First-principles data

1. gas-phase reaction CH3C(CH2)NC(CH3)NCCH2 → CH3C(NH)NCCH2 + CH2CCH2: ωB97M-V//PBE0-D3(BJ) (remark: not checked against measurements) reaction enthalpy at 298 K 134.2 kJ/mol
2. gas-phase reaction CH3N(CH3)CHCHN(CH3)CH3 → CH3N(CH3)CHCHNCH3 + CH3: RPBE//PBE0-D3(BJ) reaction enthalpy at 298 K 186.6 kJ/mol